Simulation summary

A (101) slab of AgKMgO4Sn [P21/c] was studied in r²SCAN+rVV10, where its IP equals 4.41 eV.

Y11Al23Ge2N36 [P1] was studied in r²SCANh, where its magnetic moment per atom equals 0.00 μB/atom.

Within DFT-r2SCAN, SrRhSn4 [Cmcm] is found to have a formation energy from the elements of -0.47 eV atom⁻¹.

Within DFT-r2SCAN, the (100) surface of MnAlSi [P4/nmm] is found to have a workfunction of 4.73 eV.

Within r²SCAN+rVV10, C17H23 [P-3] is found to have a shear elastic modulus of 29 GPa and a modulus of elasticity of 68 GPa.

Within DFT-r2SCAN, a (210) slab of Cr3Si-type Nb3Pt is found to have a surface energy per unit area of 2.60 J m-2.

NiP2 [Pnnm] was studied in DFT-HSE06, where its computed energy band gap equals 0.00 eV. In the lab, NiP2 (C2/c) shows an optical gap of 0.73 eV (300 K, direct).

A single copper impurity atom in C6HfMo3ScV [P-6c2] was studied in DFT-r2SCAN, where its dilute heat of solution of Cu equals 3.18 eV, its solution enthalpy ΔH_sol of Cu at the solid solubility limit equals 3.18 eV, its ΔV per Cu atom equals -4.6 Å3 and its solution enthalpy difference (at saturation minus from the element) equals 0.00 eV.

Within r²SCAN+rVV10, KAlTe2 [C2/c] is found to have a density of 3.80 g/cm^3, a formation energy ΔEcp relative to the most competing phases of 10 meV atom⁻¹ and a cohesive energy (E_coh) of 3.36 eV atom⁻¹.

Al4F24GaK8Na3 [Pm-3m] was studied in derived from HSE06, and from the study of self-trapping (r²SCAN, with the carrier's self-interaction removed), with any spin-orbit correction, where its computed band gap (including any spin-orbit correction) minus the self-trapped hole level depth equals 1.45 eV.

Within DFT-r2SCAN, HfLa3Mg3O12Ta [Ia-3] is found to have a formation energy from the elements of -3.47 eV atom⁻¹.

In17Li3N18 [Pm] was studied in DFT-HSE06, where its computed smallest direct gap equals 0.85 eV.

A (10-14) slab of In2NSc2 [R-3m] was studied in DFT-r2SCAN, where its workfunction equals 3.36 eV.

Ca3V5O12 [R-3c] was studied in r²SCAN+U, where its shear elastic modulus equals 62 GPa and its modulus of elasticity equals 162 GPa.

Cs8Pb7SnO12 [Pm] was studied in DFT-HSE06, where its magnetic moment per atom equals 0.00 μB/atom.

Hg4Zr12N11 [P-3m1] was studied in DFT-r2SCAN, where its density equals 8.98 g/cm^3, its formation energy ΔEcp relative to the most competing phases equals 27 meV atom⁻¹, its cohesive energy (E_coh) equals 6.14 eV atom⁻¹ and its DOS at EF equals 0.37 per eV per atom.

Within DFT-r2SCAN, a (102) slab of Ba3O9RuSn2 [P4/mmm] is found to have a surface energy per unit area of 1.19 J m-2.

Within DFT-r2SCAN, BiNaSe2Sr3 [C2] is found to have a formation energy from the elements of -1.60 eV atom⁻¹.

AlCoNb [Pnma] was studied in DFT-r2SCAN, where its density equals 7.02 g/cm^3, its formation energy ΔEcp relative to the most competing phases equals 78 meV atom⁻¹, its cohesive energy (E_coh) equals 5.29 eV atom⁻¹ and its DOS at EF equals 0.66 per eV per atom.

Within DFT-r2SCAN, BGaMn3 [Pm-3m] is found to have a maximum local magnetic moment of 3.06 μ_B, a spontaneous magnetization of 1.71 T, a spin polarization ratio at the Fermi energy (absolute value) of 16 % and a lowest energy among non-FM spin configurations, referenced to FM of 53.1 meV per magnetic atom.

Within DFT-r2SCAN, As4Mo5 [I4/m] is found to have a formation energy from the elements of -0.32 eV atom⁻¹.

Within DFT-r2SCAN, β-CNb2 is found to have an elongation of the Wulff shape of 1.03, an equilibrium morphology flatness of 1, a relative area of the most exposed facet family in the Wulff construction of 40 %, a mean surface energy of the equilibrium morphology of 2.85 J m-2, an energy of formation for a particle 5 nanometres in size of -0.257 eV atom⁻¹ and a degree of sphericity of the equilibrium crystal habit of 0.95.

Within r²SCAN+rVV10, ordered Na0.5Li0.5BiTeSe [R-3m] is found to have an average volume per atom of 27.9 Å3/atom.

Within DFT-HSE06, CdF6Si [R-3] is found to have a computed smallest direct gap of 7.75 eV.

CuGeNa7O48Pr16Ru7 [P-1] was studied in DFT-r2SCAN (remark: 4f moments left out; the magnetic order is undecided), where its maximum local magnetic moment equals 1.59 μ_B and its spontaneous magnetization equals 0.02 T.

Interstitial He in ScNi4As2 [P42/mnm] was studied in DFT-r2SCAN (remark: in a cell of 28 atoms), where its Eb of one added He atom equals -2.61 eV and its volume change on inserting one He atom equals 5.4 Å3.

Within DFT-HSE06, Ca15EuO32 [C2] is found to have a computed energy band gap of 2.11 eV.

Nb2PSe2 [R3m] was studied in DFT-r2SCAN, where its average volume per atom equals 20.1 Å3/atom.

Within r²SCAN+rVV10, a (011) slab of Al3C3Y [Pnma] is found to have a surface energy per unit area of 1.88 J m-2.

Within DFT-r2SCAN, L12 Al3Lu is found to have a degree of current spin polarization (negative when minority-spin dominated) of 0.00 %, a minimum plasma frequency over all directions of 6.31 eV, a largest plasma energy ħω_p along any direction of 6.31 eV, a ρ × λ of 13.4 10⁻¹⁶ Ω m², a resistivity–mean free path product along the most favorable axis of 13.4 10⁻¹⁶ Ω m² and a resistivity–mean free path product along the least favorable axis of 13.4 10⁻¹⁶ Ω m².

Within HSEsol, Al7GaLa7O24Pb [P1] is found to have a magnetic moment per atom of 0.00 μB/atom.

Within DFT-r2SCAN, a (110) slab of Al3Ru4Ta [Im-3m] is found to have a surface energy per unit area of 2.59 J m-2.